First-principles data

* Pd2Sc2Ge (space group C2/c), (100) surface, 8.5-Å-thick slab: SG4 (remark: doubtful: it includes the strain energy of another functional's geometry) surface energy 1.66 J/m2
* Tl9Pd13 (space group P-3m1), neutral V_Pd (site 1 of 4), 44-atom host supercell: HSEsol density of states within about 0.4 eV of the Fermi level 0.294 states/eV per atom
* AlGa4La5 (space group P4/mmm), (101) surface, 3.6-Å-thick slab: HSE06 calculated band gap 0.00 eV
* Sr3Cu2In4 (space group C2/m), (110) surface, 12.9 Å film: r2SCAN (remark: doubtful: the cells may differ in a second way, such as a distortion that only some of them made, so their differences needn't come from the stated change) work function 3.30 eV